Simulation summary

compound, symmetry, method, result
ThNi5Si3, Pnma, r2SCAN, density 8.44 g/cm³; energy above competing phases 15 meV/atom; cohesive energy 5.48 eV/atom; states at Fermi level 0.52 per eV per atom
Sc3RhO, Cmcm, r2SCAN, net magnetic moment 0.00 μB/atom